MnPt2Ni9 (P-3m1)
functional: DFT (PBEsol)
bulk modulus: 222 GPa